Calculated properties

Task: estimate the PET-OMat-S (machine-learned potential) result for SrAgTeI (space group P4/nmm).
Answer: frequency of the lowest Γ-point optical mode (negative values denote imaginary frequencies) 16.15 cm⁻¹

Task: estimate the GFN1-xTB (tight binding) result for Pb4MgSe3Te2 (space group R-3m).
Answer: frequency of the lowest Γ-point optical mode (negative values denote imaginary frequencies) 22.60 cm⁻¹